GdBS₃ (P-1) | r2SCAN meta-GGA | volumetric mass density: 4.14 g/cm³ | decomposition energy ΔEd (compound minus competing phases): 71 meV/atom | cohesion energy: 5.17 eV atom⁻¹
Y₄PdGa₁₂ (Im-3m) | r2SCAN meta-GGA | volumetric mass density: 6.83 g/cm³ | decomposition energy ΔEd (compound minus competing phases): -2 meV/atom | cohesion energy: 3.86 eV atom⁻¹ | electronic DOS g(EF): 0.19 per eV per atom
Ti₃W₂O₁₁Cl₂ (P2₁) | r2SCAN+rVV10 | volumetric mass density: 4.89 g/cm³ | decomposition energy ΔEd (compound minus competing phases): 38 meV/atom | cohesion energy: 6.31 eV atom⁻¹
Ta₁₀V₂O₇ (Cmmm) | GGA-PBE | volumetric mass density: 13.19 g/cm³ | decomposition energy ΔEd (compound minus competing phases): 41 meV/atom | cohesion energy: 7.44 eV atom⁻¹ | electronic DOS g(EF): 0.45 per eV per atom
Sr(N3)2 (I422) | r2SCAN meta-GGA | volumetric mass density: 2.74 g/cm³ | decomposition energy ΔEd (compound minus competing phases): 68 meV/atom | cohesion energy: 4.57 eV atom⁻¹ [expt.: Sr(N3)2 (Fddd): density 2.73 g/cm³]
FeBr₃ (iron(III) bromide) (R-3c) | r2SCAN+U+rVV10 | volumetric mass density: 4.82 g/cm³ [expt.: FeBr3 (phase not stated): density 4.5 g/cm³ (298 K, hexagonal crystals)]
Ti4Nb3Sn (P4/mmm) | GGA-PBE | volumetric mass density: 6.88 g/cm³ | cohesion energy: 5.77 eV atom⁻¹ | electronic DOS g(EF): 1.24 per eV per atom
EuZn₂Sb₂ (P-3m1) | r2SCAN meta-GGA | volumetric mass density: 6.63 g/cm³ | decomposition energy ΔEd (compound minus competing phases): -31 meV/atom | cohesion energy: 2.64 eV atom⁻¹ | electronic DOS g(EF): 0.11 per eV per atom
LiNi₅Si₂ (P4/mmm) | DFT-LDA | volumetric mass density: 7.41 g/cm³ | electronic DOS g(EF): 0.51 per eV per atom
OsBeSi (Pnma) | r2SCAN meta-GGA | volumetric mass density: 10.74 g/cm³ | decomposition energy ΔEd (compound minus competing phases): 88 meV/atom | cohesion energy: 5.96 eV atom⁻¹ | electronic DOS g(EF): 0.02 per eV per atom
VCoGe (Pnma), spin polarization neglected | r2SCAN meta-GGA | volumetric mass density: 8.03 g/cm³ | cohesion energy: 4.66 eV atom⁻¹ | electronic DOS g(EF): 0.35 per eV per atom
BaRhN (P6₃/mmc) | r2SCAN+rVV10 | volumetric mass density: 5.53 g/cm³ | decomposition energy ΔEd (compound minus competing phases): 36 meV/atom | cohesion energy: 4.85 eV atom⁻¹ | electronic DOS g(EF): 0.14 per eV per atom
Co₄NiPt (P-6) | GGA-PBE | volumetric mass density: 11.49 g/cm³ | decomposition energy ΔEd (compound minus competing phases): 22 meV/atom | cohesion energy: 5.11 eV atom⁻¹ | electronic DOS g(EF): 0.81 per eV per atom
CoWI₅ (Cmme) | r2SCAN+U+rVV10 | volumetric mass density: 5.38 g/cm³ | decomposition energy ΔEd (compound minus competing phases): 33 meV/atom
RbNa2Zn3As3 (P63/mmc) | r2SCAN meta-GGA | volumetric mass density: 4.29 g/cm³ | decomposition energy ΔEd (compound minus competing phases): 0 meV/atom | cohesion energy: 2.32 eV atom⁻¹
Na₂Tl₅ (P4/mbm) | r2SCAN meta-GGA | volumetric mass density: 8.84 g/cm³ | decomposition energy ΔEd (compound minus competing phases): 63 meV/atom | cohesion energy: 1.84 eV atom⁻¹ | electronic DOS g(EF): 0.54 per eV per atom
BaVNiAs₂ (P4/nmm) | r2SCAN meta-GGA | volumetric mass density: 6.23 g/cm³ | decomposition energy ΔEd (compound minus competing phases): 2 meV/atom | cohesion energy: 4.23 eV atom⁻¹ | electronic DOS g(EF): 0.51 per eV per atom
EuAu₂P₂ (I4/mmm) | r2SCAN meta-GGA | volumetric mass density: 10.39 g/cm³ | decomposition energy ΔEd (compound minus competing phases): 185 meV/atom | cohesion energy: 3.67 eV atom⁻¹ | electronic DOS g(EF): 0.39 per eV per atom
Ge₃B₂O₉ (C2) | GGA-PBE | volumetric mass density: 2.93 g/cm³ | decomposition energy ΔEd (compound minus competing phases): 4 meV/atom | cohesion energy: 5.57 eV atom⁻¹
GaAlTe₃ (Pcca) | r2SCAN+rVV10 | volumetric mass density: 4.80 g/cm³ | decomposition energy ΔEd (compound minus competing phases): 32 meV/atom | cohesion energy: 3.28 eV atom⁻¹
WMn₂B₄ (Immm) | r2SCAN meta-GGA | volumetric mass density: 9.37 g/cm³ | decomposition energy ΔEd (compound minus competing phases): 37 meV/atom | cohesion energy: 5.99 eV atom⁻¹ | electronic DOS g(EF): 0.30 per eV per atom
Tl₂Sn₂S₅ (C2/c) | GGA-PBE | volumetric mass density: 5.35 g/cm³ | decomposition energy ΔEd (compound minus competing phases): 0 meV/atom | cohesion energy: 3.25 eV atom⁻¹ [expt.: density 5.73 g/cm³ (X-ray density, X-ray diffraction)]
KMgAlP₂ (C2/m) | LAK | volumetric mass density: 2.13 g/cm³
MnSnF6 (Fm-3m) | r2SCAN meta-GGA | volumetric mass density: 3.57 g/cm³ | cohesion energy: 4.28 eV atom⁻¹ [expt.: MnSnF6 (LiSbF6 type, R-3): density 3.99 g/cm³ (from X-ray cell)]
Rb₂TlGaTe₄ (C2/c) | r2SCAN meta-GGA | volumetric mass density: 4.87 g/cm³ | decomposition energy ΔEd (compound minus competing phases): 12 meV/atom | cohesion energy: 2.70 eV atom⁻¹
NiCrAc2O6 (I4/mmm) | r2SCAN+U | volumetric mass density: 9.00 g/cm³ | decomposition energy ΔEd (compound minus competing phases): -15 meV/atom
TlBa₂PaO₆ (P2₁/c) | r2SCAN meta-GGA | volumetric mass density: 8.04 g/cm³ | cohesion energy: 5.83 eV atom⁻¹
Rb₂CrVCl₆ (I4/mmm) | r2SCAN+rVV10 | volumetric mass density: 3.30 g/cm³ | cohesion energy: 3.73 eV atom⁻¹
RbCa(O₂)₃ (Pm-3) | r2SCAN meta-GGA | volumetric mass density: 3.25 g/cm³ | decomposition energy ΔEd (compound minus competing phases): 8 meV/atom | cohesion energy: 3.65 eV atom⁻¹
(SeCl₃)(SO₃Cl) (P2₁) | r2SCAN+D4 | volumetric mass density: 2.50 g/cm³ | decomposition energy ΔEd (compound minus competing phases): 13 meV/atom
FeRu (P6₃/mmc) | GGA-PBE | volumetric mass density: 10.21 g/cm³ | decomposition energy ΔEd (compound minus competing phases): 114 meV/atom | cohesion energy: 5.72 eV atom⁻¹ | electronic DOS g(EF): 1.20 per eV per atom
CsRbO (C2/m) | vdW-DF-cx | volumetric mass density: 4.19 g/cm³